Calculated properties

DFT (r2SCAN) predicts that KNaSr₂Ti₂Ta₂N₈ (P4mm, #99) has an average volume per atom of 15.3 Å³/atom.
DFT (r2SCAN) gives a (011)-oriented surface of TcP (Pnma, #62) a surface energy per unit area of 1.65 J/m2.